Calculated properties

HSE06 run on BaBr2F8 in No. 82, neutral bromine vacancy defect, 44-atom simulation cell, with respect to the elemental phases (remark: doubtful: it includes the strain energy of another functional's geometry) finished: formation energy E_f = 5.51 eV
LDA run on RbGaBiH in No. 156, neutral hydrogen vacancy defect, 36-atom simulation cell, with respect to the elemental phases (remark: doubtful: it includes the strain energy of another functional's geometry) finished: formation energy E_f = 0.79 eV
PET-OMat-S (machine-learned potential) run on Ni14GaAl in No. 123, neutral aluminum on the nickel site (site 3 of 5), 32-atom simulation cell, with respect to the elemental phases finished: formation energy E_f = -0.66 eV
r2SCAN run on Pb2HfTiO6 in Cm, neutral O vacancy (site 1 of 4), 30-atom cell, from the pure elements finished: formation energy E_f = 4.97 eV
PBEsol run on ZrGaSe in No. 129, neutral interstitial gallium, 24-atom simulation cell, with respect to the elemental phases finished: formation energy E_f = 0.77 eV
HSE06 run on ScNbPd14 in No. 123, neutral palladium vacancy defect (site 5 of 5), 32-atom simulation cell, with respect to the elemental phases (remark: doubtful: it includes the strain energy of another functional's geometry) finished: formation energy E_f = 1.67 eV
r2SCAN+SOC run on Mg2Y3 in No. 123, neutral magnesium vacancy defect (site 1 of 2), 40-site supercell, μ_Y at the Y-rich limit (remark: doubtful: it includes the strain energy of another functional's geometry) finished: formation energy E_f = 1.51 eV
MACE-MPA-0 (machine-learned potential) run on Mn5FeNi4 in No. 83, neutral iron on the manganese site (8-fold site), 30-atom simulation cell, with respect to the elemental phases finished: formation energy E_f = 0.39 eV